Computed values

ScInAl2N4 [C2/m] | r2SCAN | effective mass of electrons: 0.61 m₀
Y2TeO6 [I-42m] | revTPSS | effective mass of electrons: 0.62 m₀
C5H12Cl2N4OZn [P-1], at 6 GPa | LDA | effective mass of electrons: 1.92 m₀
SrHOCl [P63mc] | r2SCAN | effective mass of electrons: 0.42 m₀